r2SCAN+rVV10 run on thallium tetrachlorogallate in Pnma finished: n(Cl 3p) per atom summed over filled states = 5.4, occupied Cl 3p band centre relative to the VBM = -1.50 eV
r2SCAN+rVV10 run on SrLa3Y2Te6 in C2/m finished: n(Te 5p) per atom summed over filled states = 4.6, occupied Te 5p band centre relative to E_F = -4.16 eV
DFT-r2SCAN run on Ta5VSb2 in P-4m2 finished: n(Ta 5d) per atom summed over filled states = 4.2, occupied Ta 5d band centre relative to E_F = -2.17 eV, n(V 3d) per atom summed over filled states = 4.0, occupied V 3d band centre relative to E_F = -1.35 eV, n(Sb 5s) per atom summed over filled states = 1.4, occupied Sb 5s band centre relative to E_F = -11.09 eV
r2SCAN+U run on Ba3Fe2IrO9 in P63mc finished: n(O 2p) per atom summed over filled states = 5.1, occupied O 2p band centre relative to the VBM = -2.54 eV
DFT-r2SCAN run on Ni4RhPt4 in I4/mmm finished: n(Ni 3d) per atom summed over filled states = 8.7, occupied Ni 3d band centre relative to E_F = -2.21 eV, n(Rh 4d) per atom summed over filled states = 8.2, occupied Rh 4d band centre relative to E_F = -3.18 eV, n(Pt 5d) per atom summed over filled states = 9.0, occupied Pt 5d band centre relative to E_F = -3.67 eV
r2SCAN+rVV10 run on C5H8N4O3 in P21 finished: n(N 2p) per atom summed over filled states = 3.2, occupied N 2p band centre relative to the VBM = -6.49 eV
r2SCAN+U run on LaPu2F11 in Ibam finished: n(Pu 5f) per atom summed over filled states = 4.5, occupied Pu 5f band centre relative to the VBM = -1.06 eV, n(F 2p) per atom summed over filled states = 5.5, occupied F 2p band centre relative to the VBM = -2.56 eV
r2SCAN+rVV10 run on AuSeCl7 in P21/c finished: n(Au 5d) per atom summed over filled states = 9.0, occupied Au 5d band centre relative to the VBM = -3.71 eV, n(Se 4p) per atom summed over filled states = 3.0, n(Cl 3p) per atom summed over filled states = 5.3, occupied Cl 3p band centre relative to the VBM = -2.01 eV